{"formula": "clean Ru(0001) surface", "case": "surface Ru atom (bonded to H and 9 Ru, and to N of the adsorbate; 0.1 Å above the adsorbate-free surface's top heavy atom) beside the adsorbed product of the step NH2* → NH* + H* (earlier: NH2 is adsorbed alone), θ = 0.99 nm⁻²", "xc": "r2SCAN ΔSCF on r2SCAN+rVV10 geometries", "remark": "the product may have lower forms", "EB(Ru 3d5/2) (EF = 0, calibrated to one experimental line) [eV]": 279.93, "ΔEB(Ru 3d5/2) relative to the substrate line [eV]": -0.06, "Ru 3d5/2 core-level shift excluding final-state screening, relative to the same line of the substrate [eV]": -0.01, "final-state term of ΔEB(Ru 3d5/2) relative to the substrate peak [eV]": -0.05}